DFT results

Q: What does RPBE give for a film with its surfaces parallel to the (110) planes of MnFePdSi (thickness ~8 Å, Cu replacing the outermost Fe atoms)?
A: The work function is 4.45 eV.